In2(SO4)3·5H2O in P-1, no. 2 / r2SCAN+rVV10 / in-plane electron effective mass 0.67 m_0 / DOS effective mass m_d* of the conduction band 0.63 m_0 / conduction-band effective DOS at 300 K 1.2e+19 per cm³ / energy difference between the first and second conduction bands 0.79 eV / effective mass (holes) 20 m_0 / hole mass m_h along the layers 45 m_0
AgAuF5 in C2/c, no. 15 / r2SCAN+rVV10 / ΔE to next VB (same spin) 0.00 eV
Zr2TiNi3PdAs4 in Pm / r2SCAN / palladium 4d occupation number per atom 9.2 / occupied Pd 4d band centre relative to E_F -3.82 eV / arsenic 4s occupation number per atom 1.6 / occupied As 4s band centre relative to E_F -12.24 eV / arsenic 4p occupation number per atom 3.8 / occupied As 4p band centre relative to E_F -4.38 eV
SrFeCmO4 in I4mm, no. 107 / r2SCAN+U shifted to the HSE06 gap / n_∞ 2.16 / high-frequency dielectric constant 4.65 / RI at 589 nm 2.23 / static electronic birefringence 0.007 / 589 nm birefringence 0.004 / V_d 22
NiRh5Ga6 in C2/m, no. 12 / r2SCAN / calculated band gap 0.00 eV
Sc3RhPtGa3Ge in P-6 / r2SCAN / gallium 4s occupation number per atom 1.1 / occupied Ga 4s band centre relative to E_F -6.80 eV / gallium 4p occupation number per atom 2.3 / occupied Ga 4p band centre relative to E_F -3.24 eV / germanium 4s occupation number per atom 1.3 / occupied Ge 4s band centre relative to E_F -8.84 eV
sodium tetrachloroberyllate (Na2BeCl4) in Pnma, no. 62 / r2SCAN / DOS effective mass m_d* of the conduction band 0.45 m_0 / conduction-band effective DOS at 300 K 7.6e+18 per cm³ / energy difference between the first and second conduction bands 0.80 eV / effective mass (holes) 5.8 m_0 / hole density-of-states effective mass 5.4 m_0 / effective density of states in the valence band at 300 K 3.1e+20 per cm³
Zr3(AsO4)4(O2)2 in P-1, no. 2 / r2SCAN / compression modulus 35 GPa
Sr2Cu2In in Immm, no. 71 / r2SCAN / unscreened plasma energy of the conduction electrons 3.79 eV / minimum Drude plasma frequency over polarization directions 2.63 eV / lowest plasmon energy 10.58 eV / Q_LSP (−ε′/ε″) at 633 nm 1.1 / solar absorptivity of the opaque material 34 % / luminous transmittance T_lum for a 10 nm thin film 44 %
NaMg2(SeO3)2(OH) in Pnma, no. 62 / r2SCAN / mean Bader basin volume V_Bader of Na 8.9 Å3 / mean Bader basin volume V_Bader of Mg 4.7 Å3 / mean Bader basin volume V_Bader of H 3.0 Å3 / mean Bader basin volume V_Bader of Se 16.1 Å3 / mean Bader basin volume V_Bader of O 16.0 Å3
TlCuMnTe2 in I-4m2 / HSE06 / calculated direct band gap 1.26 eV
MgHfZn2 in P4/mmm, no. 123 / r2SCAN / plasma frequency 5.26 eV / rms band velocity at the Fermi level 6.42 ×10⁵ m/s / figure of merit ρ_0λ 11.9 ×10⁻¹⁶ Ω m² / ħω_p,min 5.24 eV / maximum plasma frequency 5.30 eV / resistivity × MFP along the best axis 11.6 ×10⁻¹⁶ Ω m²
barium diselenide (BaSe2) in C2/m, no. 12 / r2SCAN+rVV10 / ΔE_f -1.60 eV/atom
BaCaRu2O8 in R-3, no. 148 / HSE06 / calculated band gap 2.56 eV
Ni3AuC in Pm-3m, no. 221 / r2SCAN / Fermi-level DOS including spin-orbit effects 0.57 per eV per atom
Pd3V2S8 in Pbam / r2SCAN / m_e* 1.20 m_0
BaZnGeSe4 in Ama2, no. 40 / r2SCAN+rVV10 / zz component of the Ba electric-field-gradient tensor in its principal axis system 5.58 ×10²¹ V/m² / EFG asymmetry (Ba) 0.39 / absolute value of the nuclear quadrupole coupling constant of barium 31.8 MHz / highest NQR transition frequency for Ba 16.3 MHz / zz component of the Zn electric-field-gradient tensor in its principal axis system -1.58 ×10²¹ V/m² / EFG asymmetry (Zn) 0.38
BaMg9Au2 in I41/amd, no. 141 / r2SCAN / ρλ along the worst axis 47.4 ×10⁻¹⁶ Ω m²
Ca4Pd5P5 in Cmcm, no. 63 / r2SCAN / modulus of elasticity in shear 41.9 GPa / E 110 GPa / transverse contraction ratio 0.32 / D_calc 5.40 g cm⁻³ / bulk modulus of elasticity 95.2 GPa / A_U 0.31
Sr2LaWO6 in C2/m / r2SCAN+U shifted to the HSE06 gap / 589 nm refractive index along an indicatrix axis inclined at 9° to a 2.16 / refractive index n at 13° from [010] (λ = 589 nm) 2.23 / index of refraction at 589 nm for light polarized 30° from the c-axis 2.26
Ta6CrRu3 in P21/m / r2SCAN / zz component of the Cr electric-field-gradient tensor in its principal axis system 3.29 ×10²¹ V/m² / EFG asymmetry (Cr) 0.37 / absolute value of the nuclear quadrupole coupling constant of chromium 11.9 MHz / highest NQR transition frequency for Cr 6.10 MHz
Ti4Ga2CN in P-3m1 / r2SCAN / carbon 2p occupation number per atom 3.3 / occupied C 2p band centre relative to E_F -3.49 eV / nitrogen 2p occupation number per atom 4.1 / occupied N 2p band centre relative to E_F -5.66 eV
Ca4RhPd2 in R-3m / r2SCAN / ΔE_f -0.50 eV/atom
Cs2NaLi3As2 in Pm, no. 6 / r2SCAN+rVV10 / m_e* 0.25 m_0
Cs3Rb3ZnCoO5 in Cm / r2SCAN+U / magnetic moment per atom 0.23 μ_B/atom
Tl2VBr4 in Pbam, no. 55 / r2SCAN+U+rVV10 / centre of gravity of the occupied Br 4p states with respect to the top of the valence band -3.10 eV
Ba2InSn6 in P-3m1, no. 164 / r2SCAN / cell volume per atom 31.1 A^3/atom
vanadium(IV) fluoride (VF4) in I4/mmm, no. 139 / r2SCAN+U+rVV10 / energy above the convex hull 0.0 meV/atom / D_calc 3.60 g cm⁻³; vs measured: VF4 (P21/m): density = 3.15 g/cm³
V2Ru in C2/m, no. 12 / r2SCAN / vanadium 3d occupation number per atom 3.9 / occupied V 3d band centre relative to E_F -2.12 eV / ruthenium 4d occupation number per atom 7.3 / occupied Ru 4d band centre relative to E_F -3.49 eV
RbCr3Se3 in P63/m, no. 176 / r2SCAN / in-plane (ab) electron effective mass 6.4 m_0 / m_e* along c 0.41 m_0
La4Re6O19 in I23, no. 197 / r2SCAN / magnetic moment per atom 0.00 μ_B/atom
MgMn3TiO8 in Cm, no. 8 / r2SCAN+U shifted to the HSE06 gap / calculated absorption edge offset above E_g 0.12 eV / threshold energy for direct absorption of 10 per micrometer 4.16 eV / direct absorption coefficient at 589 nm 0.00 per μm / ideal solar cell efficiency for a 0.5 μm thick absorber with direct absorption only 8.1 %